DFT results

Within hybrid DFT (HSE06), polar orthorhombic Hf0.5Zr0.5O2 (space group 29) with cation-site Mg at 9.38% and compensating O vacancies on 4.69% of the O sublattice (cell and ions relaxed to zero stress, single Zr15Hf14Mg3O61 SQS cell) (remark: not checked against measurements) is found to have a theoretical E_gap (counting any defect levels) of 5.28 eV.
Within transition-state theory on r²SCAN+rVV10, the reaction [C4H9S]* + Hf(NMe2)4 → NMe2* + [C4H9S]Hf(NMe2)3 (Hf(NMe2)4 = tetrakis(dimethylamido)hafnium) at a full inhibitor layer of butanethiol (bound by BuSH + OH* → C4H9S* + H2O; 5.2 per nm²), less one molecule per cell, on non-crystalline InGaZnO4 with 6.9 surface OH groups per square nanometer (10 Pa gas pressure, 1.16 nm² cell) (remark: not checked against measurements; from a constrained structure, not a true saddle; one patch of a glass that a learned potential made; the slab has a lower form; with estimated vibrations) is found to have a log10 of the net rate per site in s⁻¹ at 150 °C, for this reaction in the absence of competing ones of -16.7, a log10 of the net rate per site in s⁻¹ at 250 °C, for this reaction in the absence of competing ones of -14.5 and a log10 of the net rate per site in s⁻¹ at 350 °C, for this reaction in the absence of competing ones of -13.0.
the reaction TaH2(Cp)* → TaH2* + (Cp)* on N-terminated ε-TaN(10-11) was studied in rev-vdW-DF2 (remark: this method missed its lab check; a much lower path may exist; DFT didn't follow the whole path), where its reaction barrier measured from the adsorbed reactant equals 1.67 eV.
The reaction HfCp(OMe)3 → Hf(C5H5)(OMe)2* + OMe* (HfCp(OMe)3 = (cyclopentadienyl)trimethoxohafnium) on bare Cu(111) surface (10 Pa gas pressure, 0.88 nm² cell) was studied in transition-state theory on r²SCAN+rVV10 (remark: this method missed its lab check on sticking probabilities; crowded by its periodic images; the product can fall back, so it assumes a further step that takes 1 s), where its log10 of the net rate per site in s⁻¹ at 150 °C, for this reaction in the absence of competing ones equals -4.2, its log10 of the net rate per site in s⁻¹ at 250 °C, for this reaction in the absence of competing ones equals -6.5, its log10 of the net rate per site in s⁻¹ at 350 °C, for this reaction in the absence of competing ones equals -8.1 and its log10 of the net rate per site in s⁻¹ at 450 °C, for this reaction in the absence of competing ones equals -9.2.
Within ωB97M-V//ωB97X-D3(BJ), dissociative electron ionisation of an isolated PtBr3 molecule giving neutral PtBr2, Br⁺ and 2 outgoing electrons (remark: not checked against measurements) is found to have a minimum energy thermochemically required for the reaction at 0 K of 13.16 eV.
Within harmonic transition-state theory on optB88-vdW//rev-vdW-DF2, CH3CH* dissociation to CH3* + CH* on Mo3Si(110)-Si (remark: the same calculation in rev-vdW-DF2 missed its lab check on barriers) is found to have a 200 °C forward rate constant, log10(k/s⁻¹) of -1.0, a 300 °C forward rate constant, log10(k/s⁻¹) of 1.4, a 400 °C forward rate constant, log10(k/s⁻¹) of 3.1 and a log10 k_b (s⁻¹ per site, unit coverages) at 300 °C of -0.3.
Within dielectric-dependent range-separated hybrid r²SCAN, Fe_Mo with adjacent adsorbed H in monolayer 2H-MoS2 without substrate (remark: such values missed their lab check) is found to have a (0/−) level relative to the valence band maximum of 1.79 eV, a (0/−) level's depth below the conduction band minimum of 0.96 eV, a charge-state transition energy E(0/-1) on the absolute vacuum scale of -4.87 eV, a (−/2−) level relative to the valence band maximum of 3.10 eV, a (−/2−) level's depth below the conduction band minimum of -0.35 eV and a charge-state transition energy E(-1/-2) on the absolute vacuum scale of -3.56 eV.
Within LAK on r²SCAN geometries, a Ga atom (bonded to 5 O; 2.16 Å from the defect) at an O vacancy holding one H (charge -1; as H on metal; the missing O was bonded to 3 Ga; nearest metals Ga at 1.7 Å, Ga at 1.9 Å, Ga at 2.2 Å, Ga at 2.7 Å and Ga at 3.2 Å) in amorphous Ga2O3 (remark: such values missed their lab check; a learned potential made the glass; metals trap two of the electrons, and in HSE06 such forms are almost never as stable as charge +1) is found to have a quadrupole interaction constant C_Q of the ⁷¹Ga nucleus of -17.6 MHz.
Within DFT (r2SCAN), an O atom (neighbours Zn at 1.92 Å (which has 3 O), In at 2.10 Å (5 O), In at 2.12 Å (6 O); 2.68 Å from the defect) at interstitial H (charge -1; as H on metal; nearest metals Zn at 1.7 Å, Zn at 1.7 Å, In at 2.5 Å, Ga at 3.0 Å and Zn at 3.2 Å) in amorphous multicomponent oxide with In, Ga and Zn cations in a mole ratio of 2:1:1 (remark: such values missed their lab check; a learned potential made the glass; usually not the lowest form at this charge) is found to have an electric quadrupole coupling constant C_Q of the O-17 nucleus of 4.77 MHz and an EFG asymmetry parameter η of 0.47.
Within scalar-relativistic r²SCAN, an isolated pair of neutral He and S atoms (lowest electronic state found, the interaction energy over the bare nuclei's repulsion) (remark: not checked against measurements) is found to have a Coulomb screening factor for atoms 0.6 Å apart of 0.0831, a Coulomb screening factor for atoms 0.7 Å apart of 0.0544, a Coulomb screening factor for atoms 0.8 Å apart of 0.0353, a Coulomb screening factor for atoms 0.9 Å apart of 0.0230, a Coulomb screening factor for atoms 1 Å apart of 0.0154 and a Coulomb screening factor for atoms 1.1 Å apart of 0.0109.
Within HISS, a near-interface Si dangling-bond defect (two Ge neighbors, one Si neighbor) in HfO2/SiO2/strained Si0.75Ge0.25(001) (lattice-matched in plane to Si) (0.6 Å into the Si0.75Ge0.25 from interface 4, the lower (001) face of Si0.75Ge0.25 against SiO2, total charge 0, reaction: Si-H + NH3 → Si-NH2 + H2) (remark: one path at one site in one model; the bonds that change differ from those named; an end point may not be fully relaxed; more than one step, with one saddle converged; not checked against measurements) is found to have a barrier for the forward reaction of 1.35 eV.
Within DFT (r2SCAN), wurtzite ZnO with Mg on 50% of the cation sites, with the dopants confined to every second basal plane (stress-free, Zn24Mg24O48 cell, lowest unconstrained path found for polarization reversal in 48 formula units) (remark: not checked against measurements; its saddle is one of uniform reversal) is found to have an energy barrier for polarization reversal of 39.6 meV per formula unit.
Within RPBE ΔSCF on r²SCAN+rVV10 geometries, a surface Co atom (bonded to 7 Si, and to Zr of the adsorbate; 0.6 Å below the adsorbate-free surface's top heavy atom; one of 3 alike) beside intact adsorbed Zr(NMe2)4 on bare CoSi2(111), ending in a Si-Co-Si trilayer (coverage 0.91 per nm²) (remark: its lab check passed, but had no case like this; its calibration, in a metal, may not carry over) is found to have a binding energy of the Co 2p3/2 photoemission line (zero at the Fermi level, calibrated using one measured line) of 778.45 eV.
An O atom (bonded to C, and to Zr of the surface) of intact adsorbed acetic acid on bare monoclinic ZrO2(-111) (coverage 0.75 per nm²) was studied in PBEsol ΔSCF on r²SCAN+rVV10 geometries (remark: not checked against measurements; at best metastable, as a reacted form is lower), where its E_B(O 1s) − E_B(O 1s, O bonded to C in AcOH gas) equals -1.83 eV.
Within harmonic transition-state theory on RPBE//rev-vdW-DF2, the dissociation of adsorbed Si2H6 into adsorbed SiH3SiH2 and H on Mo(111) (remark: it probably has a faster way to split) is found to have a 200 °C forward rate constant, log10(k/s⁻¹) of 12.5, a 300 °C forward rate constant, log10(k/s⁻¹) of 12.6, a 400 °C forward rate constant, log10(k/s⁻¹) of 12.7, a log10 k_b (s⁻¹ per site, unit coverages) at 300 °C of -1.8 and a log10 of the reactive sticking probability at 300 °C of 0.0.
the product complex of the gas-phase ligand exchange RhF6 + Al(CH3)2Cl → RhClF5 + Al(CH3)2F (quartet) was studied in r²SCAN-D4//ωB97X-D3(BJ) (remark: not checked against measurements), where its enthalpy relative to the separated reactants at 298 K equals -378.1 kJ/mol.
MoCl5 adsorbed on a full inhibitor layer of CF3C2H4SH (bound by CF3C2H4SH + NH2* → C3H4SF3* + NH3; 3.4 per nm²), less one molecule per cell, on amorphous Si3N4 with 4.3 NH2 and 4.3 NH per 100 Å² of surface (10 Pa gas pressure, 1.16 nm² cell) was studied in transition-state theory on optB88-vdW//r²SCAN+rVV10 (remark: not checked against measurements; one patch of a glass that a learned potential made; the reference layer relaxed to a lower form; the slab has a lower form; with estimated vibrations), where its log10 of the equilibrium site occupancy (fraction of sites) by the intact molecule at 400 °C, neglecting reactions equals -5.6.
Within TASK on r²SCAN geometries, P63mc ZnO containing 2.6×10²¹ cm⁻³ of Se_O substitutional defects (6.25% of O sites) (periodic charge-neutral doping, pristine r2SCAN lattice constants, SOC not included) (remark: not checked against measurements; the valence band edge is ill-defined) is found to have a change in energy with doping of the lowest level arising from valence band edge splitting of -0.091 eV, a spectral weight carried by the lowest component of the split valence band maximum of 51 %, a ΔE on doping of the 2nd-lowest split VBM level of 0.641 eV and a spectral weight in the next-to-lowest level arising from valence band edge splitting of 32 %.
Al-site Mn in aluminum nitride (orientation-averaged, defect charge -1, spin moment 5 μ_B, concentration 1·10²⁰ cm⁻³, neglecting scattering by free electrons and holes) was studied in HSE06 (partly with r²SCAN force constants) + T-matrix and Boltzmann transport (remark: the same calculation in r2SCAN missed its lab check on dopants that give free carriers; leaves out scattering by the defect's spin or reorientation), where its lattice thermal conductivity at room temperature with defect scattering from the mass difference only equals 230 W/mK.
An O atom (bonded to 1 In, 1 Ga and 1 Zn; 3.81 Å from the defect) at interstitial H (charge -1; as H on metal; nearest metals Ga at 1.6 Å, In at 2.4 Å, Zn at 2.9 Å, Ga at 2.9 Å and Ga at 3.0 Å) in amorphous multicomponent oxide with In, Ga and Zn cations in a mole ratio of 1:3:6 was studied in DFT (r2SCAN) (remark: not checked against measurements; a learned potential made the glass; usually not the lowest form at this charge; without the cell's charged background, about 0.2 eV higher per unit of positive charge; with the core hole its sign may differ), where its initial-state O 1s binding energy relative to the average for oxygen in the defect-free film equals -0.49 eV and its initial-state oxygen 1s core-electron binding energy minus that of the same atom without the defect equals 0.02 eV.
Within r²SCAN+rVV10, rutile TiO2 with 1 Ti replaced by Hf in a supercell of 8 formula units ((101) film coherently strained to RuO2, space group P-1) (remark: not checked against measurements; for one orientation of the dopants) is found to have an energy of the strained cell relative to the stress-free cell of 36.1 meV per formula unit, an average in-plane normal stress (positive in tension) of -8.4 GPa, an ε_in-plane imposed through the basal lattice constant (tensile strain positive) of -3.35 % and an in-plane lattice-mismatch strain via c (negative if compressive) of 4.00 %.
the gas-phase reaction TaCl2(OH)3 → TaCl2(OH)2 + OH was studied in PBE0-D3(BJ), where its length of the Ta-O bond to the dissociating ligand before dissociation equals 1.897 Å, its total bond order to the leaving ligand (Wiberg-Mayer analysis) equals 1.00, its inverse compliance constant of the breaking bond equals 334 N/m, its net charge on the dissociating ligand in the undissociated reactant from Bader analysis equals -0.57 e and its ΔE_elec for dissociation into unrelaxed fragments equals 515 kJ/mol.
Within ωB97X-D3(BJ), gaseous SnH(NH2)3⁺ (doublet, cation of: triamidohydridotin) is found to have a q_Hirshfeld(Sn) of 0.77 e, a Hirshfeld charge of the lone H atom attached to the central Sn atom of -0.02 e, a least positive Hirshfeld partial charge on an amido (NH2) ligand of -0.06 e, a highest sum of Hirshfeld atomic charges within one amido ligand of 0.36 e, a Hirshfeld N_α − N_β for the Sn atom of 0.03 and a net Hirshfeld spin population at the lone H ligand of the central Sn of 0.00.
the gas-phase dissociative ionization e⁻ + Se(NEtMe)(OH) → Se(OH) + NEtMe⁺ (rearranged) + 2 e⁻ was studied in r²SCAN-D4//ωB97X-D3(BJ) (remark: not checked against measurements), where its minimum energy thermochemically required for the reaction at 0 K equals 7.42 eV.